monoclinic HfO2, substitutional Fe on the Hf site (Fe_Hf), net spin 5 μB at charge -1 and 4 μB at charge -2; DFT-r2SCAN; mass-weighted displacement ΔQ between the charge states (-1/-2) 1.46 amu^½ Å; largest displacement of an atom between the charge states (-1/-2) 0.14 Å
c-Si, Sc interstitial (Sc_i), net spin 0 μB at charge +3 and 1 μB at charge +2; HISS; mass-weighted displacement ΔQ between the charge states (+3/+2) 0.74 amu^½ Å; largest displacement of an atom between the charge states (+3/+2) 0.05 Å
β-Si3N4, Si self-interstitial (Si_i), net spin 1 μB at charge -3 and 0 μB at charge -4, in a metastable form at charge -3; HISS (remark: an unsure charge correction); mass-weighted displacement ΔQ between the charge states (-3/-4) 1.93 amu^½ Å; largest displacement of an atom between the charge states (-3/-4) 0.21 Å
4H-SiC in P6_3mc, substitutional Pd on the Si site (Pd_Si), on the hexagonal site of Si, net spin 3 μB at charge -1 and 2 μB at charge -2; DD-r2SCAN; mass-weighted displacement ΔQ between the charge states (-1/-2) 0.65 amu^½ Å; largest displacement of an atom between the charge states (-1/-2) 0.08 Å